Computed values

When one hydrogen atom introduced into the amorphous Ir45Ta55 structure (in one cell, at the highest saddle of the easiest endless path, with nearby atoms Ir 1.68, Ta 1.88, Ta 1.91 Å away) is calculated with r²SCAN (remark: a learned potential made the glass), the imaginary vibrational frequency of H in the fixed host (lowest of three modes) is 621 cm⁻¹, the rigid-host ν_vib(H) for the middle of the three modes is 1550 cm⁻¹ and the vibrational frequency ν_max of H (highest of 3 modes, fixed host) is 1799 cm⁻¹.